{"compound": "gas-phase dissociative electron attachment e⁻ + Ta(NEt2) → Ta⁻ + NEt2", "method": "B2GP-PLYP-D3(BJ)//ωB97X-D3(BJ)", "remark": "not checked against measurements; spin-contaminated; an atom's spin-orbit lowering may be too small", "Eth (thermochemical, 0 K) [eV]": 3.80}
{"compound": "the gas-phase dissociative ionization e⁻ + Se(NH2)(OiPr) → Se(NH2) + OiPr⁺ (rearranged) + 2 e⁻", "method": "r2SCAN-D4//ωB97X-D3(BJ)", "remark": "not checked against measurements", "Eth (thermochemical, 0 K) [eV]": 7.80}
{"compound": "wurtzite AlN", "system": "H-vacancy pair (Hᵢ–V_N), net charge +2 e", "method": "r2SCAN", "remark": "the H fills the vacancy", "average Bader charge of 3 Al atoms 2.0 Å from the defect center [e]": 2.36, "Q_Al (Bader, single atom at r = 2.6 Å from the defect centre) [e]": 2.37, "average Bader charge of 3 N atoms 3.0 Å from the defect center [e]": -2.39, "Q_Al (Bader, single atom at r = 3.0 Å from the defect centre) [e]": 2.40, "average Bader charge of 6 N atoms 3.1 Å from the defect center [e]": -2.39, "Q_N (Bader, single atom at r = 3.2 Å from the defect centre) [e]": -2.40}
{"compound": "fragmentation of CaBr into calcium and bromine atoms in the vapor phase", "method": "r2SCAN-D4//ωB97X-D3(BJ)", "remark": "not checked against measurements", "BDE(0 K) [eV]": 3.99}